With r2SCAN+rVV10, we obtain for monoclinic (P21/c) HfO2 with Zr on 25% of the cation sites, with the dopants filling adjacent cation planes in turn, normal to the polar phase's b axis (stress-free, Hf24Zr8O64 cell) a shortest pseudocubic lattice parameter of 5.100 Å, an intermediate edge length of the pseudocubic cell of 5.196 Å and a longest pseudocubic lattice parameter of 5.267 Å.